First-principles data

When the gas-phase dissociation SnMe3F → SnMe3 + F is calculated with CCSD(T)//ωB97X-D3(BJ) (remark: not checked against measurements), the dissociation energy at 0 K is 5.39 eV.
We ran HSE06 ΔSCF on r2SCAN geometries on a defect pair of Zr incorporated on the Si sublattice and As incorporated on the Si sublattice in α-quartz silicon(IV) oxide (charge +1, atom: Zr with 4 O at 1.92 to 2.02 Å, part of the defect) (remark: such values missed their lab check, which had only other elements) and found that its Zr 3d core-level binding energy shift relative to substitutional Zr on the Si site in charge state 0 is 1.16 eV.
We ran PBE0-D3(BJ)/SMD//B3LYP-D4 with 12 explicit outer waters on the reaction of aqueous MoO2(OH)2(H2O) with HF to form MoO2F(OH)(H2O)2 (remark: not checked against measurements, and ωB97M-V/SMD's mean absolute error on binding constants is 1.8 log units) and found that its log10 equilibrium constant (25 °C) is 2.8.
When the gas-phase reaction Ir(MeCp)(chd) → Ir(chd) + MeCp (chd: 1,3-cyclohexadiene) is calculated with PBE0-D3(BJ) (remark: not checked against measurements), the BDE at 298 K is 514.8 kJ/mol and the ΔrS(298 K, 1 bar) is 219 J/(mol K).